DFT results

With r²SCAN+rVV10, we obtain for Y₃P₂Te in P6₃/mmc, no. 194 a field gradient Vzz (P) of 0.66 ×10²¹ V/m², a field gradient's asymmetry (P) of 0.00, a field gradient Vzz (Te) of 5.31 ×10²¹ V/m² and a field gradient's asymmetry (Te) of 0.00.

Calculations on LaFeRu intermetallic in Imma, no. 74 with r2SCAN yield a field gradient Vzz (La) of -7.52 ×10²¹ V/m², a field gradient's asymmetry (La) of 0.62, a quadrupole coupling size (La) of 37.5 MHz, a highest NQR line (La) of 7.70 MHz, a field gradient Vzz (Fe) of -5.21 ×10²¹ V/m² and a field gradient's asymmetry (Fe) of 0.60.

With r2SCAN, we obtain for Tl₂BaCdF₆ (thallium barium cadmium fluoride) in P2₁/c, no. 14 a field gradient Vzz (Cd) of 2.68 ×10²¹ V/m² and a field gradient's asymmetry (Cd) of 0.83.

Calculations on Ca5CuAu2 in Pbam with r2SCAN yield a field gradient Vzz (Cu) of -2.67 ×10²¹ V/m², a field gradient's asymmetry (Cu) of 0.78, a quadrupole coupling size (Cu) of 14.2 MHz and a highest NQR line (Cu) of 7.79 MHz.